Computed values

compound & space group & case & theory & remark & formation energy [eV/atom] \\
\hline
Sc2IrPt3 & R-3m & - & SOGGA & - & -0.84 \\
Cs$_{4}$RuO$_{4}$ & C2/m, #12 & - & GGA-PBEsol & - & -1.25 \\
IrPt$_{3}$ & Pm$\bar{3}$m, #221 & - & PET-OMat-S (machine-learned potential) & - & 0.08 \\
Ag$_{6}$AsPO$_{6}$ & R3, #146 & - & AM05 & doubtful: it includes the strain energy of another functional's geometry & -0.60 \\
CuAl2-type Ta$_{2}$Ni & - & - & WC & doubtful: it includes the strain energy of another functional's geometry & -0.25 \\
MoNiB$_{2}$ & P2$_{1}$/m, #11 & - & r2SCAN+rVV10 & - & -0.37 \\
BaFe2Se4 & I4/m & - & SevenNet-l3i5 (machine-learned potential) & not the ground state & -0.74 \\
Sc$_{2}$Pd$_{2}$Sn & P4/mbm, #127 & - & r²SCAN & - & -0.92 \\
In$_{5}$Sb$_{3}$S$_{3}$ & Pmm2, #25 & - & LDA & doubtful: it includes the strain energy of another functional's geometry & -0.26 \\
Na$_{3}$CaTa$_{4}$N$_{8}$ & R$\bar{3}$m, #166 & - & r²SCAN & - & -1.23 \\
Ni$_{5}$AsTe$_{2}$ & I4/mmm, #139 & 2D sheet, 1 layer & r2SCAN+D3(BJ) & - & -0.13 \\
Cd$_{2}$SnGeP$_{4}$ & I$\bar{4}$, #82 & - & PET-MAD-S 1.6 (machine-learned potential) & - & -0.17 \\
TaPt3Ni & C2/c & - & PET-OMat-S (machine-learned potential) & - & -0.54 \\
Sr$_{4}$Mn$_{3}$ReSi$_{4}$ & I$\bar{4}$2m, #121 & - & r2SCAN+rVV10 & - & -0.39 \\
Hg5SeTe4 & I-4 & - & vdW-DF-cx & doubtful: it includes the strain energy of another functional's geometry & -0.11 \\
Ta2Mo4BC3 & Amm2 & - & r²SCAN & - & 0.02 \\
Bi$_{2}$SbGaTe$_{6}$ & Pm, #6 & - & GGA-PBEsol & doubtful: it includes the strain energy of another functional's geometry & -0.15 \\
Au5CuNi3 & Fmm2 & - & r²SCAN & doubtful: it includes the strain energy of another functional's geometry & 0.09 \\
BaAu$_{3}$Ge & I4mm, #107 & - & AM05 & doubtful: it includes the strain energy of another functional's geometry & -0.47 \\
Hf$_{3}$Ti$_{2}$S$_{5}$Se$_{5}$ & Cm, #8 & - & r2SCAN+rVV10 & - & -1.59 \\
BaIn$_{2}$Ir$_{4}$Sn$_{4}$ & I$\bar{4}$2m, #121 & - & HSE & doubtful: it includes the strain energy of another functional's geometry & -0.55 \\
HfTa4Si3 & I4/mcm & - & optB88-vdW & doubtful: it includes the strain energy of another functional's geometry & -0.45 \\
Pb3SnO & Pm-3m & - & LDA & doubtful: it includes the strain energy of another functional's geometry & -0.37 \\
TaCoTe$_{2}$ & P2$_{1}$/c, #14 & - & r2SCAN+rVV10 & doubtful: it includes the strain energy of another functional's geometry & -0.30 \\